{"compound": "LiSbSe2", "space_group": "Cm", "method": "PBE", "lattice constant a [Å]": 5.774, "lattice constant b [Å]": 5.729, "lattice constant c [Å]": 5.922, "density [g/cm³]": 4.863, "mean distance to the nearest neighbour [Å]": 2.655, "β of the conventional cell [°]": 92.00}
{"compound": "B2GaP3", "space_group": "P3m1", "system": "substitutional Se impurity at the P site (next to 1 B), 1 out of 12", "method": "PBEsol", "lattice constant a [Å]": 3.386, "lattice constant c [Å]": 8.596, "mean distance from the doped site to its nearest neighbour [Å]": 2.104, "change in volume per atom [%]": 0.677}
{"compound": "Ge2Sn", "space_group": "P3m1", "method": "PBEsol", "lattice constant a [Å]": 4.225, "lattice constant c [Å]": 10.37, "density [g/cm³]": 5.470, "mean distance to the nearest neighbour [Å]": 2.551, "shortest distance between two atoms other than H [Å]": 2.460}
{"compound": "As2In4NSb", "space_group": "Pmm2", "system": "substitutional C impurity at the As site (site 1 of 2), doped with 12.5% carbon", "method": "r2SCAN", "lattice constant a [Å]": 4.171, "lattice constant b [Å]": 4.074, "lattice constant c [Å]": 11.87, "mean distance from the doped site to its 4 nearest neighbours [Å]": 2.205, "change in volume per atom [%]": -3.471}
{"compound": "AgKTe", "space_group": "P4/nmm", "method": "PBEsol", "lattice constant a [Å]": 4.720, "lattice constant c [Å]": 7.880}
{"compound": "Ga3InSe4", "space_group": "P3m1", "system": "substitutional Pb impurity at the Ga site (site 2 of 3), 1 out of 12", "method": "PBE+D3(BJ)", "lattice constant a [Å]": 3.877, "lattice constant c [Å]": 16.28, "mean distance from the doped site to its 4 nearest neighbours [Å]": 2.769, "change in volume per atom [%]": 2.268}
{"compound": "CaF2-type NiSi2", "system": "substitutional Cu impurity at the Ni site, doped with 12.5% copper", "method": "PBEsol", "lattice constant a [Å]": 5.421, "mean distance from the doped site to its 8 nearest neighbours [Å]": 2.387, "change in volume per atom [%]": 1.653}
{"compound": "CdPbPt", "space_group": "F-43m", "method": "PBEsol", "lattice constant a [Å]": 6.509, "density [g/cm³]": 12.39, "mean distance to the nearest neighbour [Å]": 2.819, "shortest distance between two atoms [Å]": 2.819}
{"compound": "S2W", "system": "substitutional N impurity at the S site in a sheet, 1 out of 24", "method": "PBEsol", "lattice constant a [Å]": 3.139, "height between the outermost atoms [Å]": 3.321, "mean distance from the doped site to its 3 nearest neighbours [Å]": 2.000, "change in area per atom [%]": -0.417}
{"compound": "PdPt3Si4", "space_group": "Pm", "method": "r2SCAN", "lattice constant a [Å]": 5.588, "lattice constant b [Å]": 3.583, "lattice constant c [Å]": 5.993}
{"compound": "Ge3Si3Sn2", "space_group": "P3m1", "system": "substitutional As impurity at the Si site (next to 1 Ge and 3 Si), doped with 8.33% arsenic", "method": "PBEsol", "lattice constant a [Å]": 4.123, "lattice constant c [Å]": 13.39, "mean distance from the doped site to its 4 nearest neighbours [Å]": 2.541, "change in volume per atom [%]": 0.682}
{"compound": "AlAs2Ga", "space_group": "P1", "system": "substitutional Sn impurity at the Ga site (site 1 of 3), 1 out of 6", "method": "LDA", "lattice constant a [Å]": 4.022, "lattice constant b [Å]": 6.550, "lattice constant c [Å]": 10.54, "mean distance from the doped site to its 4 nearest neighbours [Å]": 2.621, "change in volume per atom [%]": 2.748}
{"compound": "S2Se3Te3Zr4", "space_group": "P3m1", "method": "rVV10", "lattice constant a [Å]": 3.787, "lattice constant c [Å]": 26.36}
{"compound": "As2BeSn", "space_group": "R3m", "system": "substitutional Al impurity at the Sn site, 1 out of 7", "method": "PBE", "lattice constant a [Å]": 3.973, "lattice constant c [Å]": 19.77, "mean distance from the doped site to its 4 nearest neighbours [Å]": 2.472, "change in volume per atom [%]": -1.802}
{"compound": "Cd2MgO6Zn3", "space_group": "P3m1", "system": "substitutional In impurity at the Cd site (site 2 of 2), 1 out of 6", "method": "LDA", "lattice constant a [Å]": 3.298, "lattice constant c [Å]": 16.30, "mean distance from the doped site to its 4 nearest neighbours [Å]": 2.063, "change in volume per atom [%]": 0.289}
{"compound": "Pb2Se3Sn", "space_group": "P-3m1", "method": "r2SCAN", "lattice constant a [Å]": 4.332, "lattice constant c [Å]": 10.62}